First-principles data

* reaction Al(hfac)* → Al* + hfac* on Al/Cu-terminated θ-CuAl2(101), hfac: hexafluoroacetylacetonate: rev-vdW-DF2 (remark: a much lower path may exist) Al-O separation at the saddle point for the dissociating bond 2.29 Å, magnitude of the imaginary frequency at the transition state in the rigid-slab approximation 66 1/cm, transition-state net Bader charge of the adsorbate -1.22 e, ZPVE correction to the forward barrier height -0.05 eV